Calculated properties

[GGA-PBE] PtPdGeSi [P21/m], (010) surface, 3.6 Å film: average DOS within approximately ±0.2 eV of the Fermi level = 0.661 states/eV per atom